hexagonal Sc3SnP2 (#194); HSE; lowest Γ-point phonon frequency excluding acoustic modes (imaginary reported as negative) 56.15 cm-1
rhombohedral Sn4CdSe2Te3 (#160); MACE-MPA-0 (machine-learned potential); lowest Γ-point phonon frequency excluding acoustic modes (imaginary reported as negative) 30.05 cm-1
rhombohedral B2Al5P7 (#160); PET-OMAD-S (machine-learned potential); lowest Γ-point phonon frequency excluding acoustic modes (imaginary reported as negative) 58.66 cm-1
AlGaN2 (R-3m); r²SCAN; lowest Γ-point phonon frequency excluding acoustic modes (imaginary reported as negative) 191.4 cm-1
rhombohedral Rh3Tl4 (#166); PET-OMat-S (machine-learned potential); lowest Γ-point phonon frequency excluding acoustic modes (imaginary reported as negative) 53.02 cm-1
tetragonal K2HgSiSe4 (#121); GGA-PBEsol; lowest Γ-point phonon frequency excluding acoustic modes (imaginary reported as negative) 36.98 cm-1; average ε∞ 5.999; isotropically averaged refractive index n(λ → ∞) 2.449
tetragonal WCrPd4 (#123); PET-OMat-S (machine-learned potential) (remark: not the ground state); lowest Γ-point phonon frequency excluding acoustic modes (imaginary reported as negative) 62.81 cm-1
tetragonal V2GaS4 (#141); GGA-PBEsol; lowest Γ-point phonon frequency excluding acoustic modes (imaginary reported as negative) -142.1 cm-1
orthorhombic CsGeI2Br (#47); optB88-vdW; lowest Γ-point phonon frequency excluding acoustic modes (imaginary reported as negative) -102.2 cm-1
rhombohedral ordered Si0.5Ge0.1Sn0.4 (#160); PET-MAD-S 1.6 (machine-learned potential); lowest Γ-point phonon frequency excluding acoustic modes (imaginary reported as negative) 41.53 cm-1
tetragonal Cd4MnPd5 (#123); GGA-PBEsol (remark: not the ground state); lowest Γ-point phonon frequency excluding acoustic modes (imaginary reported as negative) 48.84 cm-1
cubic Zr4Fe7Ge6 (#229); MACE-MPA-0 (machine-learned potential); lowest Γ-point phonon frequency excluding acoustic modes (imaginary reported as negative) 80.73 cm-1
trigonal InSiO3 (#162); SevenNet-l3i5 (machine-learned potential); lowest Γ-point phonon frequency excluding acoustic modes (imaginary reported as negative) 66.33 cm-1
orthorhombic TiVPt14 (#44); SevenNet-0 (machine-learned potential); lowest Γ-point phonon frequency excluding acoustic modes (imaginary reported as negative) 26.14 cm-1
AlIrNiGa (F-43m); GGA-PBEsol; lowest Γ-point phonon frequency excluding acoustic modes (imaginary reported as negative) 134.5 cm-1
monoclinic Si6H22N2O6P2 (#14); MACE-MPA-0+D3(BJ) (machine-learned potential) (remark: doubtful: it relaxed to a cell whose proportions differ from the given one's by over 8%); lowest Γ-point phonon frequency excluding acoustic modes (imaginary reported as negative) 24.93 cm-1